Calculated properties

AgInTe2 (P3m1), +1.6% biaxial strain in the (0001) plane / LDA / density of states N(E) averaged over approximately EF ± 0.2 eV: 0.176 states/eV per atom / ⟨vF⟩: 2.879 10⁵ m/s
tetragonal In₂BAl₂N₅ (I4̄m2, No. 119) / PBEsol / V/N: 11.2 A^3/atom
MnNi2 (C2/m) / PET-OMat-S (machine-learned potential) / polycrystalline shear modulus in the Voigt-Reuss-Hill approximation: 104.8 GPa / Young's modulus (Voigt–Reuss–Hill average): 283.1 GPa / νH: 0.350 / longitudinal wave speed cL in a polycrystal: 7.133 km s⁻¹ / transverse sound velocity vt of the polycrystalline aggregate: 3.428 km s⁻¹ / ΘD (elastic): 520.9 K
CaTiH4 (R-3m) / PBEsol (remark: without LO-TO splitting) / highest optical phonon frequency at Γ: 1493 cm⁻¹
orthorhombic AgGaO₂ (Pna2₁, No. 33), +1% biaxial strain in the (100) plane / r2SCAN / first-shell Ga bond distance (max.): 1.855 Å / (100) out-of-plane strain: -1.637 %
Mg4Sc2N (I4/mmm) / TM / enthalpy of formation: -0.09 eV atom⁻¹
monoclinic ordered In₀.₂₅Al₀.₅Ga₀.₂₅As₀.₅P₀.₅ (Cm, No. 8) / r2SCAN / mean distance d_avg of the 4 nearest atoms from the P site: 2.431 Å
tetragonal Pt₂Ag₃ (I4/mmm, No. 139) / PBEsol / elastic constant C33: 204.9 GPa / elastic constant C44: 63.41 GPa / νH: 0.376 / longitudinal wave speed cL in a polycrystal: 3.985 km s⁻¹ / transverse sound velocity vt of the polycrystalline aggregate: 1.775 km s⁻¹ / ΘD (elastic): 237.4 K
tetragonal ordered K₀.₅Rb₀.₅CuC₂ (P4/mmm, No. 123) / PBEsol / calculated smallest direct gap: 1.931 eV
trigonal NaSrLaBr₆ (P3, No. 143) / PBEsol / enthalpy of formation: -2.13 eV atom⁻¹
monoclinic NaCrHfTe₄ (Cm, No. 8), spins ferromagnetic / MN15-L / largest local spin magnetic moment μ_spin: 3.681 μ_B
orthorhombic RhAlCu₂ (Pmm2, No. 25) / r2SCAN+SOC / calculated bandgap: 0.00 eV
Sr2CaSn3O9 (Pm), on the lattice of Sr2CaTi3O9 / HSE06 / calculated smallest direct gap: 4.969 eV
hexagonal Sc₃Zr₃MnSb₂ (P6̄2m, No. 189), at 3 GPa / PBEsol / net magnetization: 0.01 μ_B/atom
MnBi2S4 (C2/m), spins alternating (001) planes / TASK / calculated bandgap: 2.01 eV
tetragonal Pt₉AuSn₂ (P4/mmm, No. 123), +3% biaxial strain in the (001) plane / r2SCAN / V/N: 16.4 A^3/atom